When InGa2AlO6 (R3) (ε_[0001] = +0.5%, uniaxial) is calculated with GGA-PBEsol, the strain energy is 0.160 meV atom⁻¹ and the uniaxial stress (+ tensile, − compressive) is 1.271 GPa.
We ran PBE+D2 on CdZrCSe (P3m1) (-1% uniaxial strain along [0001]) and found that its strain energy is 0.541 meV atom⁻¹ and its uniaxial stress (+ tensile, − compressive) is -0.756 GPa.
We ran PET-OMat-S (machine-learned potential) on Ruddlesden–Popper Li2SrNb2O7 (I4/mmm) (-2% (001) biaxial strain) and found that its strain energy is 10.07 meV atom⁻¹ and its half-trace of the in-plane stress tensor (compression negative) is -6.608 GPa.
When GaAlAsSb (R3m) (+2% biaxial strain in the (10-10) plane) is calculated with GGA-PBE, the strain energy is 7.401 meV atom⁻¹ and the half-trace of the in-plane stress tensor (compression negative) is 2.144 GPa.
When InAl3O6 (R32) (+2% (0001) biaxial strain) is calculated with GGA-PBEsol, the strain energy is 11.06 meV atom⁻¹ and the half-trace of the in-plane stress tensor (compression negative) is 9.279 GPa.
We ran Stillinger-Weber (force field) on a sheet of WTe2 (-0.8% uniaxial strain in its plane, at right angles to a shortest lattice vector) and found that its strain energy is 0.621 meV atom⁻¹ and its uniaxial membrane stress (negative in compression) is -0.675 N/m.
When Mg2Zn3O5 (R3m) (under biaxial strain of +2.4% in the (0001) plane, other dimensions fixed) is calculated with rigid-ion Morse (force field), the strain energy is 12.80 meV atom⁻¹ and the half-trace of the in-plane stress tensor (compression negative) is 6.828 GPa.
When wurtzite ZnSe (+2% (0001) biaxial strain) is calculated with PET-MAD-S 1.6 (machine-learned potential), the strain energy is 6.792 meV atom⁻¹ and the half-trace of the in-plane stress tensor (compression negative) is 2.339 GPa.
We ran PET-OMat-S (machine-learned potential) on Mg2SnGeN4 (Pc) (under biaxial strain of +2% in the (001) plane, other dimensions fixed) and found that its strain energy is 9.504 meV atom⁻¹ and its half-trace of the in-plane stress tensor (compression negative) is 5.550 GPa.
When Ga2Al2AsSb3 (R3m) (-0.5% (0001) biaxial strain) is calculated with MACE-MPA-0 (machine-learned potential), the strain energy is 0.496 meV atom⁻¹ and the half-trace of the in-plane stress tensor (compression negative) is -0.564 GPa.
We ran GGA-PBE on In2GaAlO6 (R3) (ε_[0001] = +3%, uniaxial) and found that its strain energy is 5.808 meV atom⁻¹ and its uniaxial stress (+ tensile, − compressive) is 5.913 GPa.
When CoAsP (P2_1) (-3.6% (001) biaxial strain) is calculated with PET-OMat-S (machine-learned potential), the strain energy is 43.04 meV atom⁻¹ and the half-trace of the in-plane stress tensor (compression negative) is -13.86 GPa.
When perovskite CsCdF3 (under biaxial strain of +2% in the (001) plane, other dimensions fixed) is calculated with GGA-PBEsol, the strain energy is 5.170 meV atom⁻¹ and the half-trace of the in-plane stress tensor (compression negative) is 2.645 GPa.
We ran BLYP on a 2D sheet of SnPtS4 (uniaxial strain of +2% parallel to the shortest primitive vector) and found that its strain energy is 3.434 meV atom⁻¹ and its uniaxial membrane stress (negative in compression) is 1.452 N/m.
When Ti2Sn3S10 (C2/m) (ε_[010] = +1.5%, uniaxial) is calculated with rev-vdW-DF2, the strain energy is 1.786 meV atom⁻¹ and the uniaxial stress (+ tensile, − compressive) is 1.725 GPa.
We ran GGA-PBEsol on KLaTi2O6 (Amm2) (under uniaxial strain of +3% in the [100] direction, other dimensions fixed) and found that its strain energy is 9.982 meV atom⁻¹ and its uniaxial stress (+ tensile, − compressive) is 8.982 GPa.
We ran PET-MAD-S 1.6+D3(BJ) (machine-learned potential) on hexagonal CsMgCl3 (P6_3/mmc) (under biaxial strain of +1% in the (0001) plane, other dimensions fixed) and found that its strain energy is 0.753 meV atom⁻¹ and its half-trace of the in-plane stress tensor (compression negative) is 0.420 GPa.
We ran GGA-PBEsol on ScNaF4 (R-3m) (+0.8% uniaxial strain along [0001]) and found that its strain energy is 0.069 meV atom⁻¹ and its uniaxial stress (+ tensile, − compressive) is 0.464 GPa.
When Hf3P2S3 (P-62m) (+3.6% uniaxial strain along [11-20], other dimensions held) is calculated with GGA-PBEsol (remark: doubtful), the strain energy is 17.49 meV atom⁻¹.
When ScTaO4 (Pnc2) (ε_[001] = +1.6%, uniaxial) is calculated with GGA-PBEsol, the strain energy is 1.551 meV atom⁻¹ and the uniaxial stress (+ tensile, − compressive) is 2.732 GPa.
When Ni2PdIn3 (Cmmm) (+3% biaxial strain in the (001) plane) is calculated with CHGNet 0.3.0 (machine-learned potential), the strain energy is 13.38 meV atom⁻¹ and the half-trace of the in-plane stress tensor (compression negative) is 3.503 GPa.
We ran GGA-PBE on zinc-blende SiGe (F-43m) (+5.4% shear strain between [110] and [001]) and found that its strain energy is 13.44 meV atom⁻¹ and its shearing stress is 3.600 GPa.
When Sn2GePb (P3m1) (ε_[0001] = -1%, uniaxial) is calculated with SCAN (remark: doubtful), the strain energy is 0.879 meV atom⁻¹.
We ran GFN1-xTB (tight binding) on InGa2N3 (Cmc21) (-1.5% uniaxial strain along [100]) and found that its strain energy is 1.237 meV atom⁻¹ and its uniaxial stress (+ tensile, − compressive) is -1.871 GPa.
We ran MACE-MPA-0 (machine-learned potential) on GaAlP2 (Cm) (+1% (010) biaxial strain) and found that its strain energy is 2.178 meV atom⁻¹ and its half-trace of the in-plane stress tensor (compression negative) is 1.682 GPa.
When TaNbMo2Co8 (P3m1) (-1% uniaxial strain along [1-100]) is calculated with MACE-MPA-0 (machine-learned potential), the strain energy is 0.957 meV atom⁻¹ and the uniaxial stress (+ tensile, − compressive) is -2.463 GPa.
We ran SevenNet-l3i5 (machine-learned potential) on Cd5S2SeTe2 (I-4m2) (ε_[001] = +1.2%, uniaxial) and found that its strain energy is 0.307 meV atom⁻¹ and its uniaxial stress (+ tensile, − compressive) is 0.271 GPa.
When a 2D sheet of GeSb2STe3 (in-plane uniaxial ε = -1.5%, ⊥ shortest lattice translation) is calculated with GGA-PBEsol, the strain energy is 1.400 meV atom⁻¹ and the uniaxial membrane stress (negative in compression) is -1.298 N/m.
We ran PET-MAD-S 1.6 (machine-learned potential) on a 2D sheet of TiSnS4 (biaxial strain ε∥ = +2.4%) and found that its strain energy is 11.72 meV atom⁻¹ and its average in-plane stress (tensile positive) is 2.046 N/m.
When ReNCl4 (I4) (ε_[001] = +2.4%, uniaxial) is calculated with rev-vdW-DF2, the strain energy is 2.147 meV atom⁻¹ and the uniaxial stress (+ tensile, − compressive) is 1.257 GPa.
When ScGe2SbTe5 (P3m1) (+2% biaxial strain in the (0001) plane) is calculated with rev-vdW-DF2, the strain energy is 5.750 meV atom⁻¹ and the half-trace of the in-plane stress tensor (compression negative) is 1.539 GPa.
We ran MEAM (force field) on alpha-Mg (under biaxial strain of -3.6% in the (11-20) plane, other dimensions fixed) and found that its strain energy is 18.04 meV atom⁻¹ and its half-trace of the in-plane stress tensor (compression negative) is -3.764 GPa.